Computed values

[r2SCAN] Ba2H3Cl (space group P-3m1): nearest-neighbour Ba–H distance = 2.58 Å, closest H–H contact distance = 2.81 Å, nearest-neighbour Ba–Cl distance = 3.33 Å
[r²SCAN+U] KNpPuBr6 (space group P-31c): nearest-neighbour Np–Br distance = 2.92 Å, nearest-neighbour Pu–Br distance = 3.01 Å, nearest-neighbour K–Br distance = 3.32 Å
[r2SCAN] Ti4Ni2P3 (space group Amm2): nearest-neighbour Ni–P distance = 2.30 Å, nearest-neighbour Ti–P distance = 2.42 Å
[r²SCAN+rVV10] TlAgTe2 (space group P4/nmm): nearest-neighbour Ag–Te distance = 2.87 Å, closest Te–Te contact distance = 3.09 Å, nearest-neighbour Tl–Te distance = 3.38 Å
[r2SCAN] HfFe4Sb (space group F-43m): closest Fe–Fe contact distance = 2.47 Å, nearest-neighbour Fe–Sb distance = 2.92 Å, nearest-neighbour Hf–Fe distance = 2.92 Å
[r2SCAN] NiCu2Au (space group I4/mmm): nearest-neighbour Cu–Au distance = 2.61 Å, nearest-neighbour Ni–Cu distance = 2.61 Å
[r2SCAN] La2AgSi (space group Amm2): nearest-neighbour Ag–Si distance = 2.75 Å, nearest-neighbour La–Si distance = 3.20 Å, nearest-neighbour La–Ag distance = 3.22 Å
[r²SCAN+rVV10] AlPoCl (space group Pnnm): nearest-neighbour Al–Cl distance = 2.14 Å, nearest-neighbour Al–Po distance = 2.73 Å